Computed values

Calculations on A15 Mo3Sn (Pm-3n, cubic) with r2SCAN yield a mean atomic volume of 17 Å^3/atom.